| Formula | Case | Functional | Remark | Eth (thermochemical, 0 K) [eV] |
|---|---|---|---|---|
| gas-phase dissociative electron attachment e⁻ + BCl2(dmp) → BCl2⁻ + dmp | dmp: 3-dimethylaminopropyl | PBE0-D3(BJ)//ωB97X-D3(BJ) | not checked against measurements | 4.08 |
| electron-impact ion-pair formation from gas-phase C₂F₅Cl giving C₂F₅⁺ and Cl⁻ | parent molecule: chloropentafluoroethane | r2SCAN-D4//ωB97X-D3(BJ) | not checked against measurements | 9.23 |
| gas-phase dissociative ionization e⁻ + Ge(vinyl)3 → Ge(vinyl)2 + C2H3⁺ + 2 e⁻ | - | r2SCAN-D4//ωB97X-D3(BJ) | not checked against measurements | 11.09 |
| H atom elimination from AlHFCl upon gas-phase electron capture to leave the AlFCl⁻ anion | - | ωB97M-V//ωB97X-D3(BJ) | not checked against measurements | 1.37 |
| gas-phase ion-pair formation e⁻ + WO2Me → W(O)Me⁺ + O⁻ + e⁻ | - | r2SCAN-D4//ωB97X-D3(BJ) | not checked against measurements | 13.65 |
| dissociative (e,2e) ionization of gas-phase Ni(CO)₂(PF₃) to CO⁺ and neutral Ni(CO)(PF₃) | - | PBE0-D3(BJ)//ωB97X-D3(BJ) | not checked against measurements | 15.59 |
| gas-phase dissociative electron attachment e⁻ + Ga(CH2SiMe3)Cl2 → Ga(CH2SiMe3)Cl + Cl⁻ | - | B2GP-PLYP-D3(BJ)//ωB97X-D3(BJ) | not checked against measurements | 0.84 |
| gas-phase dissociative electron attachment e⁻ + iBu → Me2C=CH2 + H⁻ | parent molecule: isobutyl radical | r2SCAN-D4//ωB97X-D3(BJ) | not checked against measurements | 0.76 |
| gas-phase dissociative electron attachment e⁻ + SnMe2(vinyl) → SnMe(vinyl) + CH3⁻ | - | ωB97M-V//ωB97X-D3(BJ) | not checked against measurements | 1.54 |
| gas-phase dissociative electron attachment e⁻ + SiH2(SiMe3) → SiH(SiMe3) + H⁻ | - | r2SCAN-D4//ωB97X-D3(BJ) | not checked against measurements | 2.71 |
| gas-phase dissociative electron attachment e⁻ + GaMe3(CO) → GaMe2(CO)⁻ + CH3 | - | PBE0-D3(BJ)//ωB97X-D3(BJ) | not checked against measurements | 1.94 |
| H atom elimination from CaH₂ upon gas-phase electron capture to leave the CaH⁻ anion | - | r2SCAN-D4//ωB97X-D3(BJ) | not checked against measurements | 1.71 |
| the gas-phase dissociative ionization e⁻ + Re(OH) → Re + OH⁺ + 2 e⁻ | - | PBE0-D3(BJ)//ωB97X-D3(BJ) | not checked against measurements; includes a large, rough spin-orbit shift | 16.55 |
| the gas-phase dissociative ionization e⁻ + ZnEt(NEt2) → Zn(NEt2)⁺ + C2H5 + 2 e⁻ | - | PBE0-D3(BJ)//ωB97X-D3(BJ) | not checked against measurements | 9.86 |
| gas-phase reaction e + HNO₃ → HONO + O⁺ + 2e | parent molecule: nitric acid | PBE0-D3(BJ)//ωB97X-D3(BJ) | - | 17.18 |
| gas-phase reaction e + HfCl₃(NC₄H₈) → HfCl₂(NC₄H₈) + Cl⁺ + 2e | ligand: pyrrolidino | ωB97M-V//ωB97X-D3(BJ) | not checked against measurements | 18.32 |